Calculated properties

Q: What does r²SCAN give for NbZrSi₂SbSe in P4/nmm?
A: The modulus of rigidity (G) is 89 GPa and the Young's modulus E is 214 GPa.